Simulation summary

Ca2PdH6 in I4/mmm
functional: r2SCAN meta-GGA
nearest neighbours (Pd–H): 1.67 Å
nearest neighbours (Ca–H): 2.25 Å

Hf3Cu4 in I4/mmm
functional: r2SCAN meta-GGA
mean Bader charge (Hf): 1.05 e
mean Bader charge (Cu): -0.71 e

Ca2Au3Al2 in Cmcm
functional: r2SCAN meta-GGA
remark: metallic, and in good metals electrons carry most of the heat
bulk over shear modulus: 3.57
longitudinal sound speed: 3.69 km/s
transverse sound speed: 1.67 km/s
mean sound speed: 1.88 km/s
Debye temperature: 202 K
minimum lattice thermal conductivity: 0.51 W/(m K)

Ba3LaLuS6 in R-3c
functional: r2SCAN+rVV10
formation energy: -2.50 eV per atom

Ba6AsSe2I3 in #12
functional: r2SCAN+rVV10
states at the Fermi level per eV per atom of its element (Ba 5d): 0.70
states at the Fermi level per eV per atom of its element (As 4s): 0.001
states at the Fermi level per eV per atom of its element (As 4p): 0.047
states at the Fermi level per eV per atom of its element (Se 4p): 0.028
states at the Fermi level per eV per atom of its element (I 5p): 0.032

Ca8Mn5Ti3O23 in #25
functional: r2SCAN+U
electrons per atom (filled shells, Mn 3d): 4.8
band centre from the Fermi level (filled shells, Mn 3d): -4.73 eV
electrons per atom (filled shells, Ti 3d): 2.0
band centre from the Fermi level (filled shells, Ti 3d): -4.72 eV
electrons per atom (filled shells, O 2p): 5.1
band centre from the Fermi level (filled shells, O 2p): -3.67 eV

Li4SrAs2 in R-3m
functional: r2SCAN meta-GGA
energy above hull: 0.0 meV/atom
cohesive energy: 2.98 eV/atom
density: 3.28 g/cm³

LaPtZn2Ge in #44
functional: r2SCAN meta-GGA
quadrupole coupling size (Ge): 28.1 MHz
highest NQR line (Ge): 4.66 MHz

SmCoGa2 in Cmmm
functional: r2SCAN meta-GGA
states at the Fermi level per eV per atom of its element (Sm 5d): 0.57
states at the Fermi level per eV per atom of its element (Co 3d): 0.80
states at the Fermi level per eV per atom of its element (Ga 4s): 0.012
states at the Fermi level per eV per atom of its element (Ga 4p): 0.32

Y2Cu3Zn in #8
functional: r2SCAN meta-GGA
absorption of a small sphere in water (400 to 700 nm): 26 μm²/μm³
absorption of a small sphere in water (700 to 1350 nm): 4.0 μm²/μm³

RbOsF8 in #129
functional: r2SCAN meta-GGA
electron density of states mass: 27 m_e
effective density of conduction states at 300 K: 3.5e+21 per cm³
distance to the next conduction band of its spin: 0.00 eV
hole density of states mass: 28 m_e
effective density of valence states at 300 K: 3.6e+21 per cm³
distance to the next valence band of its spin: 0.00 eV

Ta5Mo2 in #12
functional: r2SCAN meta-GGA
states at Fermi level with spin-orbit coupling: 0.88 per eV per atom

CaTiF5 in #15
functional: r2SCAN+U
electron density of states mass: 7.2 m_e
effective density of conduction states at 300 K: 4.8e+20 per cm³
distance to the next conduction band of its spin: 0.18 eV
distance to the conduction bottom of the other spin: 0.67 eV
hole mass: 21 m_e
hole density of states mass: 16 m_e

Nb3Te5 in #1
functional: r2SCAN+rVV10
net magnetic moment: 0.03 μB per atom

Rb2PdI2Br2 in #25
functional: r2SCAN+rVV10
theoretical least direct gap with spin-orbit coupling: 1.12 eV

La3ZnIn2 in #164
functional: r2SCAN meta-GGA
electrons per atom (filled shells, La 5d): 2.3
band centre from the Fermi level (filled shells, La 5d): -1.60 eV
electrons per atom (filled shells, La 4f): 0.1
band centre from the Fermi level (filled shells, La 4f): -0.89 eV
electrons per atom (filled shells, Zn 3d): 10
band centre from the Fermi level (filled shells, Zn 3d): -7.11 eV

Pt2Mo-type VNi2 in #71
functional: r2SCAN meta-GGA
quadrupole coupling size (Ni): 7.32 MHz
highest NQR line (Ni): 3.71 MHz

CsBiN in #12
functional: r2SCAN+rVV10
plasma frequency: 1.21 eV
rms Fermi velocity: 2.32 ×10⁵ m/s
resistivity times mean free path: 91.7 ×10⁻¹⁶ Ω m²
lowest plasma frequency: 0.97 eV
highest plasma frequency: 1.34 eV
resistivity times mean free path along best axis: 67.7 ×10⁻¹⁶ Ω m²

K2Tl2CdF6 in #12
functional: r2SCAN meta-GGA
hole mass (at 3° from the normal to the bc plane): 1.2 m_e
hole mass (along b): 1.9 m_e
hole mass (at 3° from c): 10 m_e

Ti2ZnC in R-3m
functional: r2SCAN meta-GGA
states at the Fermi level: 0.54 per eV per atom

MgCuP in #129
functional: r2SCAN meta-GGA
nearest neighbours (Cu–P): 2.44 Å
nearest neighbours (Mg–P): 2.58 Å

CaYIrGe2 in C2/m
functional: r2SCAN meta-GGA
absorption of a small sphere in water (400 to 700 nm): 14 μm²/μm³
absorption of a small sphere in water (700 to 1350 nm): 6.9 μm²/μm³

CsScVI6 in #149
functional: HSE06 hybrid DFT
theoretical band gap: 2.99 eV

TlPb2Ta3O10 in #123
functional: r2SCAN meta-GGA
mean electron effective mass: 0.46 electron masses

TlFe2Br8 in #12
functional: HSE06 hybrid DFT
theoretical least direct gap: 0.89 eV
theoretical band gap with spin-orbit coupling: 0.87 eV

CaNi4Ge6 in I-42m
functional: r2SCAN meta-GGA
colour CIELAB (L*): 79
colour CIELAB (a*): -1
colour CIELAB (b*): -1
colour CIELAB (C*): 1

Cs5PtSb2 in #166
functional: r2SCAN+rVV10
net magnetic moment: 0.12 μB per atom

Sr2LaPuO6 in #14
functional: r2SCAN shifted to the HSE06 gap
onset of direct absorption at 1 per μm: 3.97 eV
theoretical onset above band gap: 0.78 eV
onset of direct absorption at 10 per μm: 5.01 eV
direct absorption at 589 nm: 0.00 per μm
efficiency of an ideal solar cell 0.5 μm thick by direct absorption: 0.5 %

V4Mo3Ir in P4/mmm
functional: r2SCAN meta-GGA
theoretical band gap: 0.00 eV

Cs2LiCl3 in #15
functional: r2SCAN+rVV10
formation energy: -2.26 eV per atom

NaCaSiO3(OH) in P21
functional: HSE06 hybrid DFT
theoretical band gap: 6.29 eV

Ba2RhAu in Amm2
functional: r2SCAN meta-GGA
shear modulus: 13.6 GPa
Young's modulus: 35.5 GPa
Poisson ratio: 0.31
density: 7.73 g/cm³
hydrostatic bulk modulus: 30.7 GPa
universal anisotropy index: 0.38